First-principles data

## ZrUS2Se2 in Pmn21
HSE12s results
remark: doubtful: it includes the strain energy of another functional's geometry
energy of mixing ΔE_mix (reference states: USSe and ZrSSe, both in space group Pnma): 23.03 meV per atom